Simulation summary

amorphous TiSi2O6, one Ar atom, at one cell's lowest site, centred 3.26 Å from the nearest atom of the undisturbed glass, closest contact Ar to O 3.33 Å, at rest
functional: r2SCAN+rVV10
remark: a learned potential made the glass; bonds of the glass change
Bader charge of Ar: 0.00 e
largest displacement of an atom of the glass: 0.71 Å
strain energy of the glass: 0.02 eV